B4PAsSb2 (Pm) / PET-OMat-S (machine-learned potential) / E_form: 0.15 eV per atom
Sn3SSe5 (P3m1), on the lattice of Pt3SSe5 / PBE+D3(BJ) / electronic density of states near the Fermi level (within about 0.2 eV): 0.258 states/eV per atom